Computed values

Task: estimate the r2SCAN+rVV10 result for one N2 molecule in amorphous SiCN:H dielectric whose H atomic fraction is 21% (represented by Si46N32C26H28) (min.-energy site, 1 cell, d(center–nearest atom) = 2.36 Å in pristine glass, min. contact d(N···H) = 2.20 Å) (remark: not checked against measurements; the glass is a bond-switching model; for the intact gas, which may also react with the glass).
Answer: solution energy (relative to the free gas, negative if bound) -0.26 eV and ΔZPE of dissolution 0.03 eV

Task: estimate the r2SCAN on r2SCAN+rVV10 geometries result for one H2 molecule in organosilica glass (SiCOH) with Si:CH3 = 3:2 (model composition Si27C18O45H54) (lowest-energy site in one cell, centered 2.75 Å from the nearest atom of the pristine glass, shortest H–H contact 2.59 Å) (remark: not checked against measurements; the glass is a bond-switching model).
Answer: solution energy (relative to the free gas, negative if bound) -0.02 eV

Task: estimate the rev-vdW-DF2 on r2SCAN+rVV10 geometries result for one Ar atom in amorphous SiCN:H dielectric whose H atomic fraction is 39% (represented by Si36N22C28H54) (min.-energy site, 1 cell, d(center–nearest atom) = 2.23 Å in pristine glass, min. contact d(Ar···H) = 2.72 Å) (remark: not checked against measurements; the glass is a bond-switching model).
Answer: solution energy (relative to the free gas, negative if bound) -0.12 eV

Task: estimate the PBE0-D3(BJ) on r2SCAN+rVV10 geometries result for one Ar atom in amorphous SiO2 with one OH group to six Si (modelled as Si36O75H6) (at one cell's lowest site, centred 3.19 Å from the nearest atom of the undisturbed glass, closest contact Ar to O 3.23 Å) (remark: not checked against measurements; the glass is a bond-switching model).
Answer: solution energy (relative to the free gas, negative if bound) -0.17 eV

Q: What does PBE0-D3(BJ) on r2SCAN+rVV10 geometries give for one H2O molecule in non-crystalline TiO2 (min.-energy site, 1 cell, d(center–nearest atom) = 1.9 Å in pristine glass, min. contact d(H···O) = 1.45 Å) (remark: not checked against measurements; a learned potential made the glass; for the intact gas, which may also react with the glass)?
A: The solution energy (relative to the free gas, negative if bound) is -0.61 eV.

Q: What does r2SCAN+rVV10 on rescaled r2SCAN geometries give for interstitial H in Ta (Im-3m) (most stable site, H next to 4 Ta, H taken from H2 gas)?
A: The E_sol (no ZPE) is -0.52 eV and the solution energy E_sol with r²SCAN ZPE is -0.41 eV.

Task: estimate the PBE0-D3(BJ) on r2SCAN+rVV10 geometries result for one He atom in F-doped silicon oxide (SiOF) with 7 at.% F (amorphous Si36F8O68 model) (min.-energy site, 1 cell, d(center–nearest atom) = 3.12 Å in pristine glass, min. contact d(He···O) = 3.14 Å) (remark: not checked against measurements; the glass is a bond-switching model).
Answer: solution energy (relative to the free gas, negative if bound) -0.05 eV

Task: estimate the r2SCAN result for N bound to the Ti vacancy in orthorhombic TiSi (Pnma, No. 62) (N coordinated by 2 Si and 3 Ti, vacancy formation energy included, N from NH3 releasing H2, removed Ti referenced to elemental Ti) (remark: not checked against measurements).
Answer: E_sol (no ZPE) 4.28 eV and zero-point-corrected energy of solution ΔE_sol 3.84 eV

Task: estimate the HSE06 on r2SCAN geometries result for an extra Ru atom in amorphous Nb2O5 (charge +2, Fermi level at mid-gap, mean over cells' lowest sites) (remark: not checked against measurements; a learned potential made the glass; the glass settled further in some cells).
Answer: E_sol vs. isolated Ru atom -6.17 eV

Task: estimate the r2SCAN result for N bound to the Os vacancy in cubic OsAl (Pm-3m, No. 221) (N coordinated by 2 Al and 3 Os, vacancy formation energy included, N from NH3 releasing H2, removed Os referenced to elemental Os) (remark: not checked against measurements).
Answer: E_sol (no ZPE) 2.89 eV and zero-point-corrected energy of solution ΔE_sol 2.48 eV

Task: estimate the rev-vdW-DF2 on r2SCAN+rVV10 geometries result for one H2 molecule in amorphous SiOₓ with x = 1.75 (modelled as Si40O70) (at one cell's lowest site, centred 3.14 Å from the nearest atom of the undisturbed glass, closest contact H to O 2.94 Å) (remark: not checked against measurements; the glass is a bond-switching model).
Answer: solution energy (relative to the free gas, negative if bound) -0.15 eV

Task: estimate the r2SCAN+rVV10 on r2SCAN geometries result for an extra Ca atom in amorphous SiO2 of ordinary density, built by bond switching (charge +2, Fermi level at mid-gap, mean over cells' lowest sites) (remark: not checked against measurements; the glass is a bond-switching model).
Answer: insertion energy relative to bulk Ca -2.17 eV and E_sol vs. isolated Ca atom -4.41 eV